* gas-phase protolysis SiH(N(CH3)2)3 + HCOOH → Si(N(CH3)2)3(OCHO) + H2: r2SCAN-D4//ωB97X-D3(BJ) (remark: the same calculation in ωB97M-V missed its lab check on activation energies) ΔH‡(298 K) relative to separated reactants on the singlet surface 88.1 kJ mol⁻¹